Computed values

Task: estimate the r2SCAN+rVV10 result for Rb2AgScCl6 (Fm-3m).
Answer: theoretical Kane energy of the transition across the least direct gap 0.28 eV

Task: estimate the r2SCAN result for Cs2Au (I4/mcm).
Answer: density 4.66 g/cm³ and cohesive energy 1.81 eV/atom

Q: What does a calculation of effective masses (r2SCAN on HSE06's structure, without spin-orbit coupling) give for YZnAsO (P4/nmm)?
A: The distance from the holes' edge to the other spin's is 0.00 eV and the mean mass of the heavier carrier in r2SCAN is 0.88 mₑ.

Q: What does PBEsol give for MgIr2Al (Fm-3m)?
A: The phonon-limited resistivity at 300 K along the best direction is 2.23 μΩ cm, the ratio of the highest to the lowest resistivity by direction is 1.00, the phonon-limited resistivity at 77 K by Ziman's formula is 0.36 μΩ cm, the rise of the phonon-limited resistivity with temperature at 300 K is 0.37 % per K, the Drude lifetime of the electrons at 300 K is 42.5 fs and the plasma energy in PBEsol is 7.18 eV.

Task: estimate the Boltzmann equation in PET-MAD, on a structure that the potential relaxed and DFT didn't result for RbSrBi (P4/nmm) (temperature: 300).
Answer: mean lattice thermal conductivity at 300 K by the Boltzmann equation in a learned potential 0.72 W/(m K), lattice thermal conductivity in its best direction at 300 K by the Boltzmann equation in a learned potential 0.85 W/(m K), lattice thermal conductivity in its worst direction at 300 K by the Boltzmann equation in a learned potential 0.45 W/(m K), ratio of the best direction's lattice thermal conductivity to the worst's at 300 K by the Boltzmann equation in a learned potential 1.88, mean lattice thermal conductivity with one isotope of each element at 300 K by the Boltzmann equation in a learned potential 0.72 W/(m K) and mean width of the phonons, as a share of their frequency, at 300 K by the Boltzmann equation in a learned potential 4.3 %

Q: What does PBEsol give for AcPt3 (Pm-3m)?
A: The formation energy is -0.7 eV/atom.

Q: What does r2SCAN give for Mg2Hg (I41/amd)?
A: The magnetic moment is 0.0 μB/atom.

Task: estimate the isotropic Eliashberg theory in PBEsol result for YCuPb (P63mc).
Answer: superconducting temperature by isotropic Eliashberg theory 0.0 K

Task: estimate the r2SCAN result for ZrBeGe (P63/mmc).
Answer: volume 15 Å³/atom

Q: What does BEEF-vdW against the same mixture give for TiBeC (P63/mmc) (compare: mixture)?
A: The energy in BEEF-vdW above the mixture of its competing phases is 24 meV per atom.

Q: What does r2SCAN give for TiMoNi6 (P-6m2)?
A: The magnetic moment is 0.0 μB/atom.

Q: What does HSE06 give for Sc3RhO6 (R3)?
A: The theoretical least direct gap is 3.86 eV.